Simulation summary

r2SCAN+rVV10 predicts that C12H20N10O6Zn in P-1 has a bulk over shear modulus of 3.33, a longitudinal sound speed of 4.48 km/s, a transverse sound speed of 2.08 km/s, a mean sound speed of 2.34 km/s, a Debye temperature of 332 K and a minimum lattice thermal conductivity of 1.1 W/(m K). r2SCAN meta-GGA gives Sr2Ag6In in P-3m1 (remark: metallic, and in good metals electrons carry most of the heat) a bulk over shear modulus of 4.34, a longitudinal sound speed of 3.20 km/s, a transverse sound speed of 1.34 km/s, a mean sound speed of 1.52 km/s, a Debye temperature of 158 K and a minimum lattice thermal conductivity of 0.40 W/(m K). r2SCAN meta-GGA gives Hf3CuAu2Al3 in P-62m (remark: metallic, and in good metals electrons carry most of the heat) a bulk over shear modulus of 2.01, a longitudinal sound speed of 4.69 km/s, a transverse sound speed of 2.56 km/s, a mean sound speed of 2.86 km/s, a Debye temperature of 328 K and a minimum lattice thermal conductivity of 0.81 W/(m K). r2SCAN meta-GGA gives Cu2Ta4O11 in C2/c a bulk over shear modulus of 4.40, a longitudinal sound speed of 5.58 km/s, a transverse sound speed of 2.33 km/s, a mean sound speed of 2.64 km/s, a Debye temperature of 340 K and a minimum lattice thermal conductivity of 1.1 W/(m K).